r²SCAN gives rock-salt SrO (space group Fm-3m) a lattice thermal conductivity along the most conductive direction at 600 K (BTE, r2SCAN) of 5.91 W/mK.

r²SCAN gives HfSiO4 (space group I41/amd) a lattice thermal conductivity along the most conductive direction at 600 K (BTE, r2SCAN) of 10.36 W/mK.